DFT results

We ran r2SCAN + harmonic transition-state theory on a Ga dangling bond (backed by two As and one O) near the interface of Al2O3 on Ga-terminated GaAs(001) (0.8 Å into the GaAs from interface 1, the upper cation-terminated (001) face of GaAs against Al2O3, total charge 0, reaction: Ga-H → H in one of that atom's back bonds) (remark: one path at one site in one model; only H's modes are counted; no tunnelling; not checked against measurements) and found that its kinetic isotope effect on the forward rate, hydrogen over deuterium (at 125 °C) is 1.7, its kinetic isotope effect on the forward rate, hydrogen over deuterium (at 400 °C) is 1.5, its kinetic isotope effect on the reverse rate, hydrogen over deuterium (at 125 °C) is 1.7 and its kinetic isotope effect on the reverse rate, hydrogen over deuterium (at 400 °C) is 1.5.

We ran CCSD(T)//PBE0-D3(BJ) on the gas-phase reaction TiF4(CO) → TiF4 + CO (remark: not checked against measurements) and found that its bond dissociation enthalpy at 298 K is 12.4 kJ/mol.

We ran ωB97X-D3(BJ) on the gas-phase oxidative addition W(CO)5 + HCl → WHCl(CO)5 and found that its reaction entropy at 298 K and 1 bar is -132.9 J/(mol K) and its zero-point contribution to the reaction enthalpy is 5.3 kJ/mol.

When CHCCHC adsorbed on Ru(0001) precovered with 3.9 O per nm² (1.02 nm² cell) is calculated with rev-vdW-DF2, the net Bader charge on the adsorbate is -0.82 e, the work function change on adsorption is -0.40 eV and the highest harmonic wavenumber of the adsorbate is 3059 cm-1.

When interstitial O in amorphous Ga-Zn-O with an Ga/Zn atomic ratio of 1/1 (at a site where it rests at charge 0 as a peroxide ion, with O bonded to Zn at 1.99 Å, Ga at 2.01 Å, and O bonded to Ga at 1.89 Å) is calculated with r2SCAN meta-GGA (remark: a learned potential made the glass; not checked against measurements, and a related check on crystals missed; a single hole may be bound too weakly; one site in one model; includes a lasting rearrangement of the glass), the transition level below conduction band (0/-1) is 1.09 eV, the transition level below conduction band (-1/-2) is 1.23 eV, the transition level above valence band (0/-1) is 0.61 eV and the transition level above valence band (-1/-2) is 0.47 eV.

We ran PBEsol ΔSCF on HSE06 geometries on a Si atom (bonded to 1 O at 1.68 Å, 2 Si at 2.36 to 2.44 Å and 1 Ge at 2.37 Å; 0.7 Å into the Si0.25Ge0.75 from the interface) in a stack of SiO2 on relaxed Si0.25Ge0.75(001) (remark: atoms' shifts narrowly missed their lab check; one small model of the interface; the alloy is an ordered stand-in; the frozen core made Si's shifts 12% too large in test molecules) and found that its core-level Si 2p binding-energy shift (relative to the mean line inside the Si0.25Ge0.75) is 0.60 eV, its initial-state part of the Si 2p shift (relative to the mean line inside the Si0.25Ge0.75) is 0.32 eV and its final-state (screening) part of the Si 2p shift (relative to the mean line inside the Si0.25Ge0.75) is 0.28 eV.

When a C atom (bonded to 2 H, N and C) of intact adsorbed BuNH2 on bare Cu(111) (coverage 1.14 per nm²) is calculated with r2SCAN ΔSCF on r2SCAN+rVV10 geometries (remark: not checked against measurements; the hole is probably overscreened in this small cell), the core-level C 1s binding-energy shift (relative to C bonded to 2 H, N and C in gaseous BuNH2, after adding the adsorbate-free surface's work function) is -0.44 eV and the final-state (screening) part of the C 1s shift (relative to C bonded to 2 H, N and C in gaseous BuNH2, after adding the adsorbate-free surface's work function) is -2.18 eV.

When gaseous SnMe3(OSiH3) is calculated with PBE0-D3(BJ), the dipole moment is 2.94 D, the HOMO energy is -7.70 eV, the calculated HOMO-LUMO gap is 7.16 eV, the zero-point energy is 359.2 kJ/mol, the standard entropy at 298 K is 475 J/(mol K) and the harmonic wavenumber of the strongest infrared band is 1004 cm-1.

When the gas-phase reaction Mo(OMe)4 → MoH(OMe)3 + HCHO is calculated with r2SCAN-D4//PBE0-D3(BJ) (remark: not checked against measurements; a ground state's spin is unsure), the reaction enthalpy at 298 K is 151.8 kJ/mol.

When the reaction Si-N + H2O → Si-OH + H-N of one molecule with one Si-N bond in hydrogenated amorphous silicon carbonitride (a-SiCN:H, 21 at.% H, Si$_{46}$N$_{32}$C$_{26}$H$_{28}$ cell) (for one representative 1.79 Å Si–N bond, attacked Si coordinated by 4 N, leaving N by 3 Si, at 115° and 124° to the breaking bond) is calculated with PBE0-D3(BJ) on r2SCAN+rVV10 geometries (remark: barely checked against measurements; the glass is a bond-switching model; this glass's gap and easiest reactions may be those of defects; probably about 0.2 eV too low, to judge by coupled cluster on molecules), the transition-state energy (relative to the free gas and the empty glass) is 1.82 eV.

When TiI adsorbed on Si/Ti-terminated C54-TiSi2(131) (axes a < b < c) is calculated with rev-vdW-DF2, the net Bader charge on the adsorbate is 0.50 e, the work function change on adsorption (one adsorbate per 1.11 nm²) is 0.02 eV and the highest harmonic wavenumber of the adsorbate is 275 cm-1.

We ran rev-vdW-DF2 on the band of the O-H stretch of OH bonded to two Al (the lower in wavenumber of 2 such; one mode per cell) at the reacting site before the step O-H* + SiMe3Cl → O-SiMe3* + HCl on hydroxylated α-Al$_2$O$_3$(0001) with a bridging OH density of 15.3 nm⁻² (simulation cell of 1.4 nm²) (remark: not checked against measurements) and found that its infrared intensity (per cell, field normal to the surface) is 6.2 km/mol.

When the N recoil in silicon nitride (beta-Si$_3$N$_4$, struck atom on a threefold rotation axis, 3 bonds to Si, simulation box of 182 atoms at 0 K, pushed away from one bonding partner at approx. 3° to the bond line, 58° from the vector to a bonded atom, polar angle 92° from c, N atom 2.5 Å ahead and 1.2 Å off the recoil line) is calculated with r2SCAN molecular dynamics, the farthest excursion of the struck atom (after a recoil of 11.9 eV) is 1.78 Å, the farthest excursion of the struck atom (after a recoil of 14.3 eV) is 2.25 Å, the farthest excursion of the struck atom (after a recoil of 15.7 eV) is 2.40 Å and the farthest excursion of the struck atom (after a recoil of 17.2 eV) is 3.18 Å.

We ran ωB97M-V/C-PCM//B3LYP-D4 on NH$_2$O⁻ attack on cluster-modeled low-k organosilicate (Si(OSiH$_3$)$_3$-CH$_3$) in water with Si-C bond rupture (plus 3 explicit H2O, etchant conc. 1 M, proceeding associatively) (remark: this method missed its lab check; B3LYP-D4 and ωB97M-V disagree, so the saddle may be misplaced) and found that its Gibbs energy barrier at 25 °C (largest rise from the reactants or any minimum reached first) is 122.1 kJ/mol and its log10 of the Eyring rate per bond in s⁻¹ (25 °C, 1 mol/L of etchant) is -8.6.

We ran transition-state theory on r2SCAN+rVV10 on trichloro(cyclopentadienyl)hafnium adsorbed on a full inhibitor layer of bis(dimethylamino)dimethylsilane (bound by SiMe2(NMe2)2 + H* → SiC4H12N* + C2H7N; 1.7 per nm²) on amorphous HfO2 with 6.7 OH per nm² (1.19 nm² cell) (remark: not checked against measurements; one patch of a glass that a learned potential made; with estimated vibrations) and found that its log10 of the rate constant of molecular desorption in s⁻¹ (150 °C) is 12.5.

When a ferroelectric o-phase (Pca21) ZrO$_2$ (001) layer between two grounded N-terminated WN (0001) contacts (single-domain slab with 8 cation planes, WN in the NiAs structure strained to fit it, atomically abrupt interfaces, polarization measured from the cubic fluorite structure) is calculated with PBEsol with a finer k-mesh on r2SCAN+rVV10 geometries (remark: the same calculation in r2SCAN+rVV10 missed its lab check; the electrode is strained by up to 6.8%; an electrode reconstructed; includes any change in the interface's bonding), the change in the electron barrier on polarization switching (pointing away from the electrode minus toward it) is -1.52 eV.

We ran DD-PBE0 on HSE06 geometries on Hf on In's site next to interstitial O in InGaZnO4 (space group P2/m) (Ga and Zn ordered in rows, charge +2, spin 1/2, on the In site with 6 O at a mean 2.19 Å, about Cs symmetry, nucleus: In with 6 O at 2.16 to 2.24 Å, 4.76 Å from the atom with the most spin) and found that its quadrupole coupling eQVzz/h of ¹¹⁵In is 186 MHz and its net spin on the atom (in its Voronoi cell) is 0.000 electrons.

When the elementary step CH$_2$CCHC* → CH$_2$C* + CHC* on Si-terminated PtSi(011) (b < a < c setting) is calculated with harmonic transition-state theory on r2SCAN+rVV10//rev-vdW-DF2 (remark: the same calculation in rev-vdW-DF2 missed its lab check on barriers), the log10 of the forward rate constant in s⁻¹ (200 °C) is -4.3, the log10 of the forward rate constant in s⁻¹ (300 °C) is -0.9 and the log10 of the forward rate constant in s⁻¹ (400 °C) is 1.4.

We ran r2SCAN+rVV10 on ZnO (wurtzite), Be content 8.33% of cation sites ((0001) monodomain film, in-plane biaxial strain -2%, a single quasi-random Zn$_{44}$Be$_4$O$_{48}$ configuration) (remark: not checked against measurements) and found that its elastic constant C11 is 226 GPa, its elastic constant C12 is 142 GPa, its elastic constant C13 is 127 GPa, its elastic constant C33 is 276 GPa and its elastic constant C44 is 36 GPa.

We ran DFT (PBEsol) on polar orthorhombic (Pca21) HfO2 with W on 6.25% of the cation sites and compensating vacancies on 3.12% of the cation sites (stress-free, one quasi-random Hf29W2O64 cell) (remark: not checked against measurements) and found that its Hill bulk modulus is 192 GPa and its Hill shear modulus is 103 GPa.

When a shorted MIM structure with TiN(001) plates and a (001)-oriented P4mm PbTiO$_3$ insulator (17 cation planes thick, ending in TiO2, rock-salt TiN strained to fit the film, abrupt single-domain model) is calculated with PBEsol on r2SCAN+rVV10 geometries (remark: the same calculation in r2SCAN+rVV10 missed its lab check; the electrode is strained by up to 8.1%; sensitive to the k-mesh; carriers spilled into the film in r2SCAN+rVV10, so barriers and fields reflect a pinned band edge, not the interface; includes any change in the interface's bonding), the change in the electron barrier on polarization switching (pointing away from the electrode minus toward it) is 0.43 eV.

When the reaction CHC* → CH* + C* on Si-terminated IrSi(011) (axes b < a < c) is calculated with harmonic transition-state theory on RPBE//rev-vdW-DF2 (remark: the barrier may be too low, as DFT didn't follow the whole path), the log10 of the forward rate constant in s⁻¹ (200 °C) is -11.9, the log10 of the forward rate constant in s⁻¹ (300 °C) is -7.5, the log10 of the forward rate constant in s⁻¹ (400 °C) is -4.3 and the log10 of the backward rate constant in s⁻¹ (300 °C, per site at unit coverages) is 5.5.

When interstitial B at the metastable form of the coincidence interface of Si-terminated NiSi2(111) with O-terminated α-quartz SiO2(0001) (ground-state solute site, one solute per 0.88 nm² of interface, lattice-matched at 7:4 surface cells with a 19.1° twist, SiO$_2$ strained by 2.4% and 2.4%) is calculated with r2SCAN meta-GGA (remark: an idealized interface, with no sites tried inside the SiO2; the partner has distorted; the clean interface may be only metastable), the shortest B-O distance from the solute is 1.32 Å, the Bader charge of the B solute is 0.95 e and the Voronoi volume of the B solute is 13.3 Å³.

When the aqueous cleavage of the Sb-O bond of Sb(OH)2-OSb(OH)2 (a cluster model of the native oxide of a III-V compound of Sb) by OH⁻ (plus 3 explicit H2O, etchant conc. 1 M, proceeding associatively) is calculated with ωB97M-V/SMD//B3LYP-D4 (remark: this method missed its lab check; the change with temperature is unreliable), the Gibbs energy barrier at 80 °C (largest rise from the reactants or any minimum reached first) is 37.4 kJ/mol and the log10 of the Eyring rate per bond in s⁻¹ (80 °C, 1 mol/L of etchant) is 7.3.

We ran DFT (PBEsol) on the (211) twin grain boundary in MnP-structure NiSi (remark: not checked against measurements) and found that its work of separation is 3.38 J/m².

We ran ωB97M-V//ωB97X-D3(BJ) on gaseous NiCl2 and found that its ground-state spin multiplicity is 3.

We ran r2SCAN meta-GGA on orthorhombic Pd$_5$In$_3$ (space group No. 55) (structure optimized with r2SCAN, axes chosen so that b > a > c) and found that its mean Fermi velocity is 5.67 ×10⁵ m/s.

When an isolated pair of neutral V and Re atoms (lowest electronic state found, relative to the separate atoms) is calculated with scalar-relativistic ωB97M-V (remark: not checked against measurements; lacks spin-orbit coupling, which matters here), the interaction energy (1 Å apart) is 123.3 eV, the interaction energy (1.1 Å apart) is 71.10 eV, the interaction energy (1.2 Å apart) is 39.80 eV, the interaction energy (1.3 Å apart) is 21.06 eV, the interaction energy (1.4 Å apart) is 10.14 eV and the interaction energy (1.5 Å apart) is 4.085 eV.

We ran r2SCAN+rVV10 on the reaction SiCl2* → SiCl* + Cl* (decomposition of an adsorbed fragment; the group's Cl moves to a surface Ge atom that is bonded to its site) bridging neighbouring atoms of two dimers in one row (Ge and Ge) on otherwise clean Si(001)-2×1, with its top layer of Ge (2.36 nm² cell) (remark: the reference surface relaxed to a lower form) and found that its length of the new Cl-Ge bond in the product is 2.19 Å.

We ran r2SCAN+rVV10//rev-vdW-DF2 on the reaction 1/2 Co2(CO)8(g) → Co(s) + 4 CO(g) (remark: this method missed its lab check, putting depositions too far uphill) and found that its electronic reaction energy is 3.19 eV, its reaction free energy with each gas at 1 bar (200 °C) is 0.53 eV, its reaction free energy with each gas at 1 bar (300 °C) is 0.03 eV and its reaction free energy with each gas at 1 bar (400 °C) is -0.47 eV.

When the gas-phase dissociative electron attachment e⁻ + AlBr3(NHMe2) → AlBr2(NHMe2)⁻ + Br is calculated with r2SCAN-D4//ωB97X-D3(BJ) (remark: not checked against measurements), the thermochemical threshold energy at 0 K is 3.19 eV.

When one impact of a neutral 5 eV Cl atom on bare Si(100), with buckled dimers (p(2×2)) (incident along the normal, on a line that passes 1.79 Å from Si at the top and 0.84 Å from Si 1.4 Å below the top, slab at 0 K, at the moment of the greatest force on the projectile) is calculated with r2SCAN meta-GGA (remark: not checked against measurements; one trajectory, not a mean), the potential energy (relative to the slab at rest and the projectile far away) is -0.26 eV.